Computed values

Al3GaN4 in P3m1, neutral Al vacancy (site 3 of 3), 32-atom cell; r2SCAN meta-GGA; net spin magnetization integrated over the cell 3.001 μ_B; largest single-site spin moment (m$_{max}$) 0.559 μ_B
SnGe$_{2}$Si$_{3}$N$_{8}$ in R3m, neutral nitrogen vacancy (V$_{\mathrm{N}}$) (next to 3 Si and 1 Sn), 28 atoms per supercell; HSE06 hybrid DFT; computed largest energy gap near the Fermi level 2.740 eV; computed E$_{LUMO}$ − E$_{HOMO}$ 0.000 eV